## Ar–La pair (neutral atoms, isolated), most stable electronic state found
scalar-relativistic r2SCAN results
energy of the next electron configuration found above the lowest (2.6 Å apart): 0.03 eV
energy of the next electron configuration found above the lowest (2.8 Å apart): 0.01 eV
energy of the next electron configuration found above the lowest (3 Å apart): 0.01 eV
energy of the next electron configuration found above the lowest (3.25 Å apart): 0.02 eV
energy of the next electron configuration found above the lowest (3.5 Å apart): 0.02 eV

## bare Cu(111), ordered monolayer of the thiol C12H10S (R-SH → RS* + ½ H2, R = biphenyl-4-yl), 5.21 molecules per nm², 2 per cell
rev-vdW-DF2 results
remark: this kind of calculation missed its lab check; without the metal adatoms that real thiolates bind; such tilts were far too large
mean tilt of the tails from the surface normal: 8 degrees

## MeCHO adsorbed on Mo(110), with half a layer of O in threefold hollows (2×1), not dissociated, surface concentration 0.89E14 cm-2
r2SCAN+rVV10 results
deformation energy of the surface: 0.22 eV
deformation energy of the adsorbate: 1.99 eV
interaction energy of the deformed adsorbate and surface: -3.78 eV
nonlocal dispersion term of the adsorption energy: -0.38 eV

## Fe2 cluster adsorbed on Si(111) with 1 ML H (H to top Si atom ratio of 1:1), lowest-energy isomer located, incl. any surface reaction
r2SCAN+rVV10 results
remark: this method missed its lab check; it reacts with the surface, and a lower structure may well be missing
binding energy per atom against isolated adatoms (positive if bound): 0.10 eV
energy per atom relative to the bulk metal: 2.19 eV
binding energy per atom against free atoms (positive if bound): 2.69 eV